formula & symmetry & system & theory & remark & result \\
\hline
HfZr3GaSi & C2 & - & r2SCAN & - & calculated electronic band gap 0.0 eV \\
zinc-blende beryllium polonide & - & - & PBEsol & without LO-TO splitting & highest phonon wavenumber at q = 0 (without LO–TO splitting) 437 cm⁻¹ \\
Zr3Ge2 & P4/mbm & - & PET-OMat-S (machine-learned potential) & - & G_Hill 74.71 GPa; Hill Young's modulus E_H 184.9 GPa; C11 234.0 GPa; C12 54.53 GPa; C13 76.83 GPa; C33 177.3 GPa \\
Sc4BiSb2 & I-42d & V_Sc^{×}, 28-atom cell & LDA & - & D(E) averaged from about 0.4 eV below to about 0.4 eV above E_F 0.906 states/eV per atom \\